Simulation summary

Co7Al2 (P-3m1, #164), no spin
functional: vdW-DF-C09
D(E) averaged from about 0.4 eV below to about 0.4 eV above EF: 2.247 states/eV per atom

MgMnCoPt (F-43m, #216)
functional: r²SCAN
D(E) averaged from about 0.4 eV below to about 0.4 eV above EF: 0.739 states/eV per atom
spin polarisation of the electronic states near the Fermi level: -47.25 %
highest spin moment of any atom: 3.795 Bohr magnetons